Calculated properties

A tantalum-on-niobium substitution (TaNb) (next to 4 Ge, 4 Nb, 4 Ni and 1 Si) in Nb2Ni2GeSi (space group P4mm) (1 out of 8) was studied in WC, where its density of states within about 0.4 eV of the Fermi level equals 0.701 states/eV per atom.
A neutral nickel vacancy defect (VNi) (8-fold site) in Ni2Zn3Sn2 (space group P6_3/mmc) (periodic cell with 42 atoms) was studied in DFT (LDA), where its density of states within about 0.4 eV of the Fermi level equals 0.315 states/eV per atom.